## V₂ZrTiN₄ [Pmm2, #25]
PBE results
calculated band gap: 0.00 eV

## AlSc₃O₆ [R3, #146], +3% [0001] uniaxial strain, lateral dimensions fixed
rigid-ion Morse (force field) results
E_strain: 9.762 meV per atom
longitudinal stress in uniaxial tension (+) or compression (−): 9.417 GPa

## TiNbO4 [P21]
PBE results
DOS near E_F (about ±0.4 eV): 0.348 states/eV per atom
spin polarization near E_F: 42.30 %
maximum local spin moment: 0.682 Bohr magnetons

## GeSi₂O₆ [C2, #5], under biaxial strain of +1% in the (001) plane
PBEsol results
remark: doubtful
reciprocal of the direction-averaged inverse hole effective mass: 3.301 mₑ

## FeNiB₂ [Imma, #74], under biaxial strain of +4.5% in the (001) plane
PBEsol results
a: 3.036 angstrom
lattice constant b: 3.075 angstrom
lattice parameter c: 14.08 angstrom
D_calc: 6.878 g/cm^3
mean NN distance: 1.923 angstrom
minimum first-shell distance around B: 1.808 angstrom

## ordered GaTe₀.₁₂₅Se₀.₈₇₅ [P3m1, #156], ε_biax = -2.4% in the (0001) plane, all other strains zero
PBE+D3(BJ) results
reciprocal of the direction-averaged inverse hole effective mass: 0.263 mₑ
E_strain: 11.49 meV per atom
⟨σ_∥⟩ (tension positive): -3.043 GPa

## Ga₂Al₂SbAs₃ [Amm2, #38]
PBEsol results
frequency of the lowest Γ-point optical mode (negative values denote imaginary frequencies): 49.42 cm^-1

## MoSnS₄ [P4̄m2, #115]
PBE results
DOS near E_F (about ±0.2 eV): 0.809 states/eV per atom

## In2AsSb [P3m1], +3% biaxial strain in the (0001) plane
PBE results
remark: without LO-TO splitting
highest optical phonon frequency at Γ: 183 cm^-1

## TiTaNbC₃ [Pm, #6]
r²SCAN results
minimum first-shell distance around Ti: 2.178 angstrom
longest Ti bond length in the first coordination shell: 2.224 angstrom

## ordered RuGe₀.₂₅Si₀.₇₅ [R3, #146], +3% axial strain in the [0001] direction
PBEsol results
mean transverse normal strain: -0.706 %

## wurtzite AlN [P6₃mc, #186], +3.6% shear, axes [0001] and [112̄0]
r²SCAN results
reciprocal of the direction-averaged inverse hole effective mass: 0.728 mₑ
E_strain: 5.216 meV per atom
shear stress σ_s: 4.462 GPa

## ordered InTe₀.₅Se₀.₅, ultrathin sheet
r²SCAN results
electron affinity (EA): 3.72 eV

## Y₂ScAlN₄ [R3̄m, #166], under biaxial strain of +1.5% in the (101̄0) plane
HSE06 results
calculated band gap: 1.33 eV

## SnSi3O8 [P3m1]
r²SCAN results
volume: 19.3 Å3/atom

## ordered GaP₀.₅As₀.₅ [P4̄m2, #115]
GFN1-xTB (tight binding) results
volume: 23.2 Å3/atom

## ordered Zr₀.₅Ti₀.₅Si [Pmn2₁, #31], +1.5% axial strain in the [100] direction
PET-OMat-S (machine-learned potential) results
volume: 16.5 Å3/atom

## In₄C₂Ge [R3m, #160], external pressure of 2 GPa
rev-vdW-DF2 results
a: 3.535 angstrom
lattice parameter c: 38.84 angstrom
D_calc: 6.589 g/cm^3
mean NN distance: 2.418 angstrom
minimum first-shell distance around C: 2.142 angstrom
longest C bond length in the first coordination shell: 2.383 angstrom

## Sr₂PbZrO₆ [Fm3̄m, #225]
SevenNet-0+D3(BJ) (machine-learned potential) results
volume: 15.0 Å3/atom

## Bi₄NO₄I [C2/m, #12]
PBEsol results
calculated min. direct gap: 0.316 eV

## NaMgF3 [Pnma], +4.5% uniaxial strain along [100], other dimensions held
PBE+D3 results
calculated band gap: 6.33 eV

## GeS [P6₃mc, #186]
rev-vdW-DF2 results
D_calc: 3.446 g/cm^3
mean NN distance: 2.473 angstrom
a: 4.583 angstrom
lattice parameter c: 5.547 angstrom
smallest separation between any germanium atom and another atom: 2.473 angstrom
experiment: GeS (amorphous): density = 3.31 g/cm³

## VNi₃Te₈, ultrathin sheet, biaxially strained in plane by +0.75%
LDA results
DOS near E_F (about ±0.2 eV): 0.725 states/eV per atom
spin polarization near E_F: 18.62 %
maximum local spin moment: 1.047 Bohr magnetons

## Mn2SeTe [P-6m2]
AM05 results
mean magnitude of the group velocity on the Fermi surface: 3.294 10⁵ m/s
maximum local spin moment: 3.813 Bohr magnetons